Computed values

[r2SCAN on r2SCAN+rVV10 geometries] amorphous Ta2O5 surface with OH at an areal density of 4.7 nm⁻², Cl atom (bonded to Hf; accepting an H bond from O; one of 3 alike) of intact adsorbed HfCl4, 0.79 nm⁻² coverage (remark: one small patch, and a learned potential made the glass; the surface is metastable, as it has a lower form): Bader charge of Cl (ground state) = -0.66 e, Bader charge of Cl (with the core hole, counting its charge) = 0.06 e, adsorbate's gain of Bader electrons with the core hole (which overstates the charge transfer) = 0.17, range of the initial-state Cl 2p3/2 shifts over the like atoms (highest less lowest) = 0.08 eV
[HISS] 4H-SiC in P63mc, N on C's site next to a vacancy of Si, on the hexagonal site of C and the quasi-cubic site of Si, net spin 2 μB at charge -1 and 1 μB at charge -2 (remark: from an extrapolated curve; such barriers missed their lab check, and real ones can be far lower): classical capture barrier from the configuration-coordinate curves (electron capture at charge -1) = 0.23 eV
[HISS] Ga-site W with added H close to the a-Al2O3/a-InGa3Zn2O8 interface, 6.4 Å into the a-InGa3Zn2O8 from interface 1 (remark: one site in one model; shallow levels aren't counted; includes a wider rearrangement of the stack): stable charge with the Fermi level at the VBM of amorphous InGa3Zn2O8 = 4 e, stable charge with the Fermi level at the CBM of amorphous InGa3Zn2O8 = 3 e
[G0W0@ωB97X-D3(BJ)//ωB97X-D3(BJ)] gaseous ZrO, name: zirconium monoxide (remark: not checked against measurements; a ground state's spin is unsure; spin-contaminated): binding energy of occupied level 1 (counted from the highest, with levels of like energy grouped) = 7.0 eV, binding energy of occupied level 2 (counted from the highest, with levels of like energy grouped) = 11.7 eV, binding energy of occupied level 3 (counted from the highest, with levels of like energy grouped) = 11.9 eV, binding energy of occupied level 4 (counted from the highest, with levels of like energy grouped) = 26.1 eV, binding energy of occupied level 5 (counted from the highest, with levels of like energy grouped) = 38.0 eV
[RPBE//r2SCAN+rVV10] hydroxylated α-Al2O3(0001), with 15.3 bridging OH per nm², reaction O-H* + V(NMe2)4 → O-V(NMe2)3* + HNMe2 (first ligand exchange), 1.37 nm² cell (remark: not checked against measurements): adsorption energy before reaction (negative if bound) = 0.50 eV, reaction energy (from the separated reactants to the separated products) = 0.79 eV, reaction energy (from the separated reactants to the separated products, at the best site found) = 0.68 eV, reaction energy (from the separated reactants to the adsorbed products, before desorption) = 0.97 eV, desorption energy of the gaseous product = -0.18 eV
[r2SCAN+rVV10] ZrO2 in the antipolar Pbca structure, dual-substituted on the cation sublattice with 3.12% Ge and 3.12% Ti, zero stress, one Zr30GeTiO64 special quasirandom structure (SQS): mean Bader charge of Ge = 2.49 e, mean Bader charge of Zr = 2.69 e, mean Bader charge of Ti = 2.35 e, mean Bader charge of O = -1.34 e
[rev-vdW-DF2] Ti_3/β-Si3N4(10-10) with surface NH2 and NH densities of 4.5 and 4.5 nm⁻², respectively, lowest total energy among the structures sampled, no cluster-surface reaction (remark: the same calculation in r2SCAN+rVV10 missed its lab check; may include a change of the surface itself; rests on an intact structure that is metastable against reacting with the surface; the flat form isn't level): binding energy per atom against isolated adatoms (positive if bound) = 1.50 eV, energy to detach one atom as an isolated adatom = 2.78 eV, energy per atom relative to the bulk metal = 2.23 eV, binding energy per atom against free atoms (positive if bound) = 3.16 eV
[rev-vdW-DF2] CH2CCHCHCHCHCC adsorbed on Al/Cu-terminated θ-CuAl2 (101) slab: net Bader charge on the adsorbate = -4.44 e, work function change on adsorption (one adsorbate per 1.41 nm²) = -0.30 eV, highest harmonic wavenumber of the adsorbate = 3042 cm-1
[BEEF-vdW on rev-vdW-DF2 geometries] clean Ru(10-10), ordered monolayer of the carboxylic acid C5H10O2 (R-COOH → RCOO* + ½ H2, R = butyl), packing density 4.36 molecules/nm², 1 per supercell (remark: this kind of calculation missed its lab check; such changes were mostly too negative): change in work function on coating = -1.26 eV
[a mean-field microkinetic model on optB88-vdW//rev-vdW-DF2 (worse than guessing on published processes)] thermal atomic layer deposition of Ni2Al3 from NiCl2 followed by Al(CH3)3 on the Al-terminated Ni2Al3(10-11) surface, doses: 10 Pa for 2 s then 100 Pa for 10 s, with 5 s purges (remark: this model missed its lab check; growth may be false or begin too cold, as the functionals may put it too far downhill; growth from the precursor alone may be false; saturation is unsure, as dense layers rebuild the surface; no growth of Ni2Al3): net Al growth per cycle (100 °C) = 0.00 atoms/nm², net Ni growth per cycle (100 °C) = 0.00 atoms/nm²
[r2SCAN+rVV10] otherwise clean GaAs(001)-β2(2×4), reaction In(CH3)2* → InCH3* + CH3* (decomposition of an adsorbed fragment; the group's CH3 moves to a surface As atom that is bonded to its site, and its In atom bonds to a surface As atom that is two bonds from its site) at a threefold atom at the trench's edge and the dimer atom that it bears (Ga-CH3 and As-In(CH3)2), 2.55 nm² cell (remark: other bonds change too; the saddle covers only part of the step; the surface rearranged as it relaxed): zero-point correction to the activation barrier = -0.04 eV
[rev-vdW-DF2 on r2SCAN+rVV10 geometries] one fluorine atom on suspended monolayer 1H-WS2 with a single top-side sulfur vacancy, from-above landing site: net spin moment = 1 μB
[TASK] substitutional Se on the site of a threefold N with two Si and one Ga neighbours, near the Si3N4/polar Al0.25Ga0.75N interface, interface 1, a-Si3N4 on the metal face of Al0.25Ga0.75N(0001), 1.4 Å into the Si3N4 (remark: one site in one model; shallow levels aren't counted; the carrier is trapped on other atoms nearby): stable charge with the Fermi level at the VBM of Al0.25Ga0.75N = 1 e, stable charge with the Fermi level at the CBM of Al0.25Ga0.75N = 0.00 e
[r2SCAN+rVV10] Cu(100) + 15.8 F/nm² (adsorbed on the bare surface), reaction HF(g) → F(surface) + 1/2 H2(g), 1.01 nm² slab cell (remark: this method missed its lab check; a rebuilt layer, which a real surface needn't reach): mean reaction energy (from zero up to this coverage) = -0.19 eV
[r2SCAN] alpha-quartz SiO2 in P3221, As on Si's site next to C on O's site, net spin 1 μB at charge 0 and 0 μB at charge -1 (remark: it has rearranged away from the named sites; such barriers missed their lab check, and real ones can be far lower): classical capture barrier from the configuration-coordinate curves (electron capture at charge 0) = 0.21 eV, Marcus capture barrier (electron capture at charge 0) = 0.22 eV, Marcus capture barrier (hole capture at charge -1) = 2.11 eV
[PBE0-D3(BJ)//ωB97X-D3(BJ)] gas-phase dissociative ionization e⁻ + WO2(NEt2)2 → WO(NEt2)2 + O⁺ + 2 e⁻ (remark: not checked against measurements): thermochemical threshold energy at 0 K = 21.00 eV
[RPBE//rev-vdW-DF2] Ni(iPr-dad)2 adsorbed on Al/Ni-terminated NiAl(110) precovered with 4.9 C2H5 per nm², 1.64 nm² cell, iPr-dad: 1,4-diisopropyl-1,4-diazabutadiene (remark: the same calculation in rev-vdW-DF2 missed its lab check on clean surfaces): adsorption energy (negative if bound) = 0.71 eV, change in adsorption energy from the clean surface (positive if weaker) = 0.26 eV
[r2SCAN] rhombohedral YOF, Pt replacing Y (remark: the spin is unsure): unpaired electrons (charge +3) = 0.0, unpaired electrons (charge +2) = 1, unpaired electrons (charge 0) = 1, unpaired electrons (charge -1) = 0.0, unpaired electrons (charge -3) = 0.0, local moment on the Pt atom (charge +2, in its PAW sphere) = 0.43 μB
[r2SCAN] Ta on the Ru site at the coincidence interface between RuAl(110) and O-terminated α-quartz SiO2(0001), one impurity atom per 1.26 nm², near-coincidence match of 10:6 surface cells, in-plane rotation 0°, misfit accommodated by straining SiO2 1.1% and -1% (remark: this method missed its lab check; an idealized interface, with no sites tried inside the SiO2; the partner has distorted; may not be fully relaxed; the host has moments that may be an artifact; the interface was relaxed in a higher electronic state; the conductor would break within itself first; the fracture surfaces are metastable; the bare oxygen-rich face may have a lower form): Rice-Wang change in the work of separation per solute atom (negative if embrittling) (solute on the RuAl fracture surface) = 0.13 eV, change in the work of separation per area (solute on the RuAl fracture surface) = 0.02 J/m²
[r2SCAN] non-crystalline In-Zn oxide of metal composition In:Zn = 5:1, O atom (bonded to 3 In and 1 Zn; 3.00 Å from the defect) (the lower in coupling of 2 such) at an O vacancy (charge +2; the missing O was bonded to 1 In and 2 Zn; nearest metals In at 2.2 Å, Zn at 2.3 Å, Zn at 2.5 Å, In at 3.2 Å and In at 3.7 Å) (remark: such values missed their lab check; a learned potential made the glass): quadrupole coupling C_Q of ¹⁷O = 1.85 MHz, field-gradient asymmetry η = 0.50
[LAK on r2SCAN geometries] non-crystalline In-Zn oxide of metal composition In:Zn = 1:1, In atom (bonded to 5 O at 2.07 to 2.40 Å), defect-free quenched configuration #6 (remark: such values missed their lab check, which had only other elements; a learned potential made the glass): quadrupole coupling C_Q of ¹¹⁵In = 322 MHz
[DD-r2SCAN] rutile GeO2, W replacing Ge, total magnetic moment 0 μB for q = +2 and 1 μB for q = +1 (remark: such barriers missed their lab check, and real ones can be far lower): classical capture barrier from the configuration-coordinate curves (electron capture at charge +2) = 1.21 eV, Marcus capture barrier (electron capture at charge +2) = 1.20 eV, classical capture barrier from the configuration-coordinate curves (hole capture at charge +1) = 0.32 eV, Marcus capture barrier (hole capture at charge +1) = 0.28 eV
[r2SCAN] non-crystalline In-Ga oxide of metal composition In:Ga = 3:1, O atom (of a hydroxyl; neighbours Ga at 2.24 Å (which has 6 O), In at 2.26 Å (5 O), In at 2.28 Å (6 O); H at 0.969 Å; 0.97 Å from the defect) at interstitial H (charge -1; as a hydroxyl; nearest metals Ga at 2.4 Å, In at 2.6 Å, In at 2.7 Å, In at 2.8 Å and In at 2.9 Å) (remark: such values missed their lab check; a learned potential made the glass; metals trap two of the electrons, and in HSE06 such forms are almost never as stable as charge +1; includes a lasting rearrangement of the glass): quadrupole coupling C_Q of ¹⁷O = -6.62 MHz, field-gradient asymmetry η = 0.31
[binary-encounter-Bethe (BEB) theory on G0W0 levels//ωB97X-D3(BJ)] gaseous Al(C5Me5)Me2, name: dimethyl(pentamethylcyclopentadienyl)aluminium (remark: not checked against measurements): electron-impact ionization rate coefficient (Maxwellian electrons, kT = 2 eV) = 1.5e-15 m³/s, electron-impact ionization rate coefficient (Maxwellian electrons, kT = 3 eV) = 9.6e-15 m³/s, electron-impact ionization rate coefficient (Maxwellian electrons, kT = 5 eV) = 5.6e-14 m³/s, electron-impact ionization rate coefficient (Maxwellian electrons, kT = 10 eV) = 2.7e-13 m³/s